compound; symmetry; functional; bulk modulus B [GPa]
ordered Hg0.25Mg0.25Zn0.5Te; Pm; DFT-PBEsol; 44